DFT-PBEsol gives As4BeCdGe2 (I-4) (remark: without LO-TO splitting) a highest optical phonon frequency at Γ of 482 cm-1. PET-MAD-S 1.6 (machine-learned potential) gives Al2Mo3 (P4/mbm) (remark: without LO-TO splitting) a highest optical phonon frequency at Γ of 528 cm-1. SevenNet-l3i5+D3(BJ) (machine-learned potential) gives GeNbRh (F-43m) (remark: without LO-TO splitting) a highest optical phonon frequency at Γ of 206 cm-1. PET-MAD-S 1.6 (machine-learned potential) gives RaMgSbH (P3m1) (remark: without LO-TO splitting) a highest optical phonon frequency at Γ of 1030 cm-1. MEAM (force field) predicts that V5Pd (Cmmm) (-1.5% uniaxial strain along [001]) (remark: doubtful: it relaxed to a cell whose proportions differ from the given one's by over 8%; without LO-TO splitting) has a highest optical phonon frequency at Γ of 291 cm-1. r2SCAN+D3(BJ) gives Cl3Te (Cm) (under 6 GPa) (remark: without LO-TO splitting) a highest optical phonon frequency at Γ of 337 cm-1. DFT (r2SCAN) gives LuMoN3 (Ama2) (remark: without LO-TO splitting) a highest optical phonon frequency at Γ of 924 cm-1. MACE-MPA-0 (machine-learned potential) gives Ni2PdSc3 (P4/mmm) (remark: without LO-TO splitting) a highest optical phonon frequency at Γ of 216 cm-1. PET-OMAD-S (machine-learned potential) predicts that Ga2Rh (I4/mcm) (remark: without LO-TO splitting) has a highest optical phonon frequency at Γ of 286 cm-1. PET-MAD-S 1.6 (machine-learned potential) predicts that AsGaIn2Sb2 (I-4m2) (remark: without LO-TO splitting) has a highest optical phonon frequency at Γ of 213 cm-1. hybrid DFT (HSE06) gives VNbC2 (P-6m2) (on the lattice of TaNbC2) (remark: without LO-TO splitting) a highest optical phonon frequency at Γ of 665 cm-1. r2SCAN+rVV10 predicts that Sb4Se7Sn (P-3m1) (remark: without LO-TO splitting) has a highest optical phonon frequency at Γ of 206 cm-1. Experiment gives S (orthorhombic (rhombic), Fddd) a highest zone-centre phonon of 477 cm⁻¹ (100 K, Raman-active Ag internal mode, Raman scattering). rVV10 gives elemental sulfur (S) (C2221) (remark: without LO-TO splitting) a highest optical phonon frequency at Γ of 525 cm-1. PET-MAD-S 1.6 (machine-learned potential) predicts that BaCl4Fr2 (I4/mmm) (in the Fr2PbCl4 lattice) (remark: without LO-TO splitting) has a highest optical phonon frequency at Γ of 314 cm-1. PET-OMAD-S (machine-learned potential) gives AuCaZn3 (I4mm) (remark: without LO-TO splitting) a highest optical phonon frequency at Γ of 200 cm-1. SevenNet-0 (machine-learned potential) predicts that Cl4Cs2Yb (I4/mmm) (under 3 GPa) (remark: without LO-TO splitting) has a highest optical phonon frequency at Γ of 271 cm-1. HSE06+D3 gives SiCl3 (R-3) (at 2 GPa) (remark: without LO-TO splitting) a highest optical phonon frequency at Γ of 637 cm-1. DFT (r2SCAN) predicts that WSiO4 (I41md) (remark: without LO-TO splitting) has a highest optical phonon frequency at Γ of 933 cm-1. DFT-PBEsol gives AlBGaSb3 (Imm2) (remark: without LO-TO splitting) a highest optical phonon frequency at Γ of 497 cm-1. SevenNet-l3i5 (machine-learned potential) gives BrHOSr (P63mc) (remark: without LO-TO splitting) a highest optical phonon frequency at Γ of 3662 cm-1. DFT (r2SCAN) predicts that CoCrFeSi (F-43m) (remark: doubtful; without LO-TO splitting) has a highest optical phonon frequency at Γ of 335 cm-1. DFT (r2SCAN) gives Gd3OSc (Pm-3m) (under 6 GPa) (remark: not the ground state; without LO-TO splitting) a highest optical phonon frequency at Γ of 341 cm-1. PBEsol+D3 predicts that F2ILa (R-3m) (remark: without LO-TO splitting) has a highest optical phonon frequency at Γ of 366 cm-1. DFT (r2SCAN) gives AgCaLaSeTe2 (Cmcm) (remark: without LO-TO splitting) a highest optical phonon frequency at Γ of 160 cm-1.